Calculated properties

At the LAK level, PbSi2Ge3 (C222) (remark: doubtful: it includes the strain energy of another functional's geometry) shows an energy relative to the ordered C2221 structure of 20.27 meV atom⁻¹.